Calculated properties

## rucklidgeite (PbBi2Te4), neutral copper interstitial defect (Cu_i), 28-atom simulation cell
rev-vdW-DF2 results
max. displacement of host atoms: 0.335 Å

## 4H-SiC in P63mc, P substituting for C (site 2 of 2), 1 in 16
PBEsol+D3 results
theoretical largest energy gap near the Fermi level: 0.925 eV
theoretical gap between the highest occupied and lowest unoccupied levels: 0.000 eV
observed: undoped SiC (4H, P63mc): band gap 3.2 eV (300 K)

## ordered Mg0.5Zn0.5O in R-3m, (11-20) facet, film 9.0 angstroms in thickness
PBE0@PBE results
theoretical energy gap: 3.60 eV
observed: Mg0.5Zn0.5O (alloy): band gap 4.5 eV (film)

## Ti8CN3 in Cmmm, (100) facet, film 10.4 angstroms in thickness
DFT-LDA results
work function φ: 2.93 eV

## PtTe2 in P-3m1, neutral Te-on-Pt antisite, 27-atom cell, Te-rich
GGA-PBEsol results
remark: doubtful
ΔEf: 0.83 eV

## Cu2Sb-type manganese aluminum germanide, (100) facet, film 7.7 angstroms in thickness
GGA-PBEsol results
N(E) within ~0.2 eV of EF: 0.674 states/eV per atom
spin polarization around the Fermi energy: -14.65 %
maximum atom-resolved spin moment: 2.509 Bohr magnetons

## Hf4SnGeSi2O16 in P-4m2, neutral O vacancy (site 3 of 4), 24-atom cell, from the pure elements
SevenNet-0 (machine-learned potential) results
ΔEf: 3.48 eV

## Ga2CS in R3m, substitutional arsenic impurity at the sulfur site (AsS), on 1 of 7 sublattice sites
PBE+D3(BJ) results
energy of substitution: 1.84 eV

## copper germanium selenide in Cc, (010) facet, film 17.6 angstroms in thickness
SevenNet-0 (machine-learned potential) results
γ_surf: 0.28 J/m^2

## YSc3AlGaN6 in C2
GGA-PBE results
theoretical energy gap: 1.02 eV

## PtNiSi2 in Pmn21, (100) facet, film 7.0 angstroms in thickness
GGA-PBEsol results
work function φ: 4.92 eV

## ordered Cd0.5Zn0.5O, (11-20)-oriented slab, ~8 Å thick, indexed on the ordered crystal's axes, outermost Cd replaced by Sn
HSE06@PBE results
theoretical energy gap: 2.18 eV